Calculated properties

| Formula | System | Functional | Remark | Si-Cl distance in the transition state (breaking bond) [Å] | Magnitude of the transition state's imaginary frequency (rigid slab) [cm-1] | Net Bader charge on the adsorbate in the transition state [e] | Zero-point correction to the forward barrier [eV] |
|---|---|---|---|---|---|---|---|
| SiCl3–Cl bond-breaking step SiCl4* → SiCl3* + Cl* on Si-terminated C54-TiSi2(111) with 10.3 Cl nm⁻² preadsorbed | surface cell area 1.36 nm² | rev-vdW-DF2 | the layer has a lower arrangement that the search missed; the barrier may be too high, as the path starts above the reactants' lowest state; the surface itself rearranges; counts from the reactant's rearranged layer; the top may be too high, as its layer is in a higher form than the reactant's; may include a further rebuilding of the surface; the barrier may be too low, as DFT didn't follow the whole path | 2.85 | 53 | -0.55 | -0.04 |